[r2SCAN on r2SCAN+rVV10 geometries] a free-standing (111) film of 6 cation layers cut from polar orthorhombic (Pca21) HfO2, polar axis c, with 1 × (OH⁻ added on the positive face and H⁺ added on the negative face), doped with 2 Gd for Hf and 1 O vacancy per 45 Å² cell, dopants in the middle layers (remark: not checked against measurements; the doped film is only metastable): solution energy (taking up bixbyite Gd2O3 and giving off monoclinic HfO2) = 0.294 eV per Gd